formula; space group; measured; functional; bulk modulus [GPa]
BiS2Ti; P-6m2, No. 187; -; PET-OMat-S (machine-learned potential); 70
zincblende aluminum nitride; -; AlN (wurtzite, P63mc): bulk modulus 210 GPa (derived from measured elastic constants); PET-OMAD-S (machine-learned potential); 194
Ba2O9Sn2SrTi; P-3m1, No. 164; -; SevenNet-l3i5 (machine-learned potential); 149
RuCu8; I4/mmm; -; GFN1-xTB (tight binding); 78
Al2InS2Se; C2/m, No. 12; -; HSE06+D3(BJ); 32
K2Li4BiAs; Pmm2; -; PBEsol; 18
Ag2ZnSn; Cmmm; -; BEEF-vdW; 56
ScPdSi; P63/mmc; -; PET-MAD-S 1.6 (machine-learned potential); 121
Nb2Pt; I4/mcm; -; HSE06; 233
HfN4Ti2V; P3m1, No. 156; -; PBEsol; 295
GaIr2Ni; P4/mmm, No. 123; -; r2SCAN; 274
AlLa2Si; Amm2, No. 38; -; PET-OMAD-S (machine-learned potential); 59